Computed values

| Compound | Symmetry | System | Functional | Remark | Highest zone-center phonon frequency [cm-1] |
|---|---|---|---|---|---|
| WS3 | Pm-3m | (001) biaxial strain, ε = +4.5% | PBEsol | without LO-TO splitting | 390 |
| ordered CdS0.5Se0.5 | P3m1 | at 1 gigapascals | SevenNet-l3i5 (machine-learned potential) | without LO-TO splitting | 249 |
| ReWMo2O12 | Imm2 | - | PET-MAD-S 1.6 (machine-learned potential) | without LO-TO splitting | 980 |
| SnGeSi2O8 | Pm | - | rigid-ion Morse (force field) | without LO-TO splitting | 969 |
| W2Ta2Si3Ge | Pmm2 | - | PET-OMAD-S (machine-learned potential) | without LO-TO splitting | 430 |
| Zn6SeS2Te3 | P31m | +1.6% equibiaxial strain in (0001), other strain components zero | Stillinger-Weber (force field) | without LO-TO splitting | 397 |
| WS2 | - | sheet, +0.8% in-plane uniaxial strain perpendicular to the shortest lattice vector | Stillinger-Weber (force field) | without LO-TO splitting | 486 |
| B3As2Sb | P3m1 | ε = -2.4% along [0001], all other strain components zero | PBEsol | without LO-TO splitting | 726 |